crystal & symmetry & system & method & result & measured \\
\hline
Ta$_2$PtAl$_3$ & P6$_3$/mmc & - & r²SCAN & net magnetic moment μ 0.00 μB per atom & - \\
(221) NiRh$_3$ surface & Pm$\bar{3}$m & - & r²SCAN & WF 4.74 eV & - \\
Cr$_9$Te$_{16}$ & P$\bar{3}$m1 & - & r2SCAN+rVV10 & mean atomic volume 25.6 A^3/atom & - \\
CoIr$_2$ & P6$_3$/mmc & - & r²SCAN & E$_{form}$ 0.01 eV per atom & - \\
ScZrTe4 & P2/m & (100) surface & r²SCAN & WF 5.67 eV & - \\
(001) Ta$_2$W$_2$Pt surface & P4/nmm & slab: large & r²SCAN & *H$_2$O adsorption energy ΔE from r2SCAN -0.53 eV; *NH$_3$ adsorption energy ΔE from r2SCAN -1.02 eV; adsorption energy of H$_2$O relative to that of NH$_3$ at the r²SCAN level 0.49 eV & - \\
YIrZn & Cmcm & - & r²SCAN & G 49 GPa; E-modulus 130 GPa & - \\
zircon-type lutetium orthovanadate & - & - & r²SCAN & E$_{form}$ -3.25 eV per atom & - \\
Pd7Se4 & P-43m & - & HSE & mean atomic volume 18.5 A^3/atom & - \\
(10$\bar{1}$1) Ti$_3$Cr$_2$Ge$_3$ surface & P6$_3$/mcm & - & r²SCAN & surface energy per unit area 1.81 J/m2 & - \\
Pt2CoGa & I4/mmm & - & r²SCAN & ρ$_{calc}$ 15.44 g/cc; energy relative to the most stable decomposition products 2 meV/atom; crystal binding energy relative to isolated atoms 5.18 eV per atom; N(E$_F$) 0.25 per eV per atom & - \\
Sr$_4$Al$_5$SiAsO$_{12}$ & I$\bar{4}$ & - & HSE & calculated direct gap E$_g$^dir 2.25 eV; calculated E$_g$^SOC 2.19 eV & - \\
SrZn3S4 & I-42m & - & r2SCAN+rVV10 & net magnetic moment μ 0.00 μB per atom & - \\
RuGa$_2$ & Fddd & - & r²SCAN & G 100 GPa; E-modulus 254 GPa & - \\
(301) Zr$_3$Pd$_4$P$_3$ surface & Pnma & - & r²SCAN & WF 3.80 eV & - \\
Ti$_6$CN$_5$ & C2/m & - & r²SCAN & surface energy γ of the lowest-energy face in its most stable termination at the nitrogen-rich limit 1.57 J/m2; work function Φ for the most stable facet and termination at the N-rich limit 2.92 eV & - \\
Sr$_2$LaAlO$_5$ & Ima2 & - & r²SCAN & incompressibility 108 GPa & - \\
MnZn15Ge16SbAs24P7 & P1 & - & r²SCAN & E$_{form}$ -0.22 eV per atom & - \\
CeMnGe & P4/nmm & - & r²SCAN & net magnetic moment μ 0.00 μB per atom & - \\
Sr5Ge2Te2 & Cmce & - & r2SCANh & calculated direct gap E$_g$^dir 1.53 eV; calculated E$_g$^SOC 1.50 eV; ρ$_{calc}$ 4.67 g/cc; energy relative to the most stable decomposition products -19 meV/atom & - \\
(103) LiMgMn$_2$Te$_4$ surface & I$\bar{4}$ & - & r²SCAN & surface energy per unit area 0.33 J/m2 & - \\
MnIrBi$_4$ & P2$_1$2$_1$2 & - & r2SCAN+rVV10 & E$_{form}$ 0.01 eV per atom & - \\
NiTe$_2$O$_5$ & C2/c & - & r2SCAN+U & G 23 GPa; E-modulus 58 GPa & - \\
tantalum diselenide & R$\bar{3}$m & - & r2SCAN+D4 & ρ$_{calc}$ 8.31 g/cc; energy relative to the most stable decomposition products 22 meV/atom; N(E$_F$) 0.37 per eV per atom & TaSe2 (α): density 8.6 g/cm³ \\